With HSE, we obtain for tungsten interstitial migration in zinc-blende AlAs (net charge 0) (remark: At the highest saddle the closed shell isn't the lowest electronic state; If the spin changes on the way, to 2 unpaired electrons, the barrier in r2SCAN could be as low as 2.65 eV) a migration energy (Em) for three-dimensional transport of 2.98 eV.
Calculations on zirconium incorporated on the scandium sublattice (ZrSc) in ScInTe3 in Cmc2_1 with r2SCAN+rVV10 with HSE06 band edges yield a number of unpaired electrons in the +1 charge state of 0.00 and a number of unpaired electrons in the 0 charge state of 1.
With HSE, we obtain for weberite-type La3TaO7(1 0 1) (top layer half a layer of O, then O and O, from the bulk band edges) an ionization energy of 6.70 eV.
With r2SCAN+U, we obtain for monoclinic MnGeO3(0 1 0) (top layer 2 O, then Mn) a local moment on the manganese atoms nearest the surface of 4.04 Bohr magnetons.